DFT results

compound  case  theory  remark  molecular adsorption energy (negative if bound) [eV]
bare W(110)  MoCl5 adsorbed on a full inhibitor layer of (dimethylamino)dimethyl(octyl)silane (bound by SiMe2(nOct)(NMe2) → SiC11H26N* + CH3*; 1.3 per nm²), 1.48 nm² cell  rev-vdW-DF2//r2SCAN+rVV10  not checked against measurements; the inhibitors move aside, over an unknown barrier  -5.38